Computed values

r²SCAN+rVV10 run on C16H10ClN3O2Zn [P2_1/m] finished: average Bader charge of Zn = 1.26 e, average Bader charge of C = 0.31 e, average Bader charge of O = -1.26 e, average Bader charge of N = -1.33 e, average Bader charge of H = 0.11 e, average Bader charge of Cl = -0.70 e